Calculated properties

According to transition-state theory on r²SCAN+rVV10, one NH3 molecule in normal-density SiO2 continuous random network generated by bond switching (diffusion bottleneck of a single cell, in an Si9O9 ring, centered 2.46 Å from the closest atom of the guest-free glass, closest contact d(H–O) = 2.33 Å) (remark: not checked against measurements; the glass is a bond-switching model; uncertain by an order of magnitude or more; a real film may be far more permeable) has a base-10 logarithm of the gas permeability of that cell in mol/(m·s·Pa) at 200 °C in the dilute limit of -16.5, a base-10 logarithm of the gas permeability of that cell in mol/(m·s·Pa) at 400 °C in the dilute limit of -16.0 and a base-10 logarithm of the gas permeability of that cell in mol/(m·s·Pa) at 900 °C in the dilute limit of -15.3.